DFT results

| Formula | Functional | Lowest optical phonon at the zone centre (negative if imaginary) [cm⁻¹] |
|---|---|---|
| half-Heusler ScPdSb | PET-OMat-S (machine-learned potential) | 160.5 |